KAcSeTe [R3m] by optB88-vdW -> formation energy -1.73 eV per atom
ordered Mg2Si0.5Ge0.5O4 [I-4] by DFT-PBEsol (remark: doubtful) -> hole mass (harmonic mean over directions) 3.540 m_e
SrAu2Sn2 [P2_1/m] by TPSS -> density of states within about 0.2 eV of the Fermi level 0.442 states/eV per atom
Ta3PtB4 [Pmmm] by DFT-PBEsol -> volume 10.9 Å³ per atom